DFT results

amorphous InGaZnO4, Zn atom (bonded to 4 O at 1.91 to 2.17 Å), defect-free, quenched sample 4
functional: r2SCAN with semicore states
remark: such values missed their lab check; a learned potential made the glass; the sign means little, as η is near 1
⁶⁷Zn quadrupole coupling constant (C_Q): -20.9 MHz

amorphous In-Ga-Zn-O (In:Ga:Zn = 1:1:4), Zn atom (bonded to 5 O; to 4 O without the defect; 2.65 Å from the defect) at interstitial H (charge -1; as a hydroxyl; nearest metals In at 2.5 Å, Zn at 2.7 Å, Zn at 2.7 Å, Zn at 2.7 Å and Zn at 2.7 Å)
functional: r2SCAN meta-GGA
remark: such values missed their lab check; a learned potential made the glass; metals trap two of the electrons, and in HSE06 such forms are almost never as stable as charge +1; includes a lasting rearrangement of the glass; the sign means little, as η is near 1
⁶⁷Zn quadrupole coupling constant (C_Q): 17.2 MHz
η (EFG): 0.95

amorphous In-Ga-Zn oxide (In:Ga:Zn = 4:2:3), Zn atom (bonded to 4 O at 1.88 to 2.03 Å), defect-free, quenched sample 2
functional: LAK on r2SCAN geometries
remark: such values missed their lab check; a learned potential made the glass
⁶⁷Zn quadrupole coupling constant (C_Q): 21.3 MHz